Calculated properties

Calculations on MgPd$_{8}$ (I4/mmm) with r2SCAN meta-GGA yield a mass per unit volume of 10.78 g/cc, an E$_{hull}$ (compound itself excluded from the hull) of 4 meV per atom, an E$_{coh}$ per atom of 4.06 eV/atom and a Fermi-level density of states of 1.35 per eV per atom.

With r2SCAN meta-GGA, we obtain for ZnAlON (Pca2$_{1}$) a mass per unit volume of 4.61 g/cc, an E$_{hull}$ (compound itself excluded from the hull) of 9 meV per atom and an E$_{coh}$ per atom of 4.86 eV/atom.